First-principles data

Task: estimate the r2SCAN+rVV10 result for amorphous germanium-antimony-tellurium-selenium (40 at.% Ge, 17 at.% Sb, 31 at.% Te and 12 at.% Se) (remark: a learned potential made the glass).
Answer: density 5.459 g/cm³, Young's modulus 28.984 GPa, mean coordination 3.007, mean bond length 2.668 Å and formation energy 0.033 eV/atom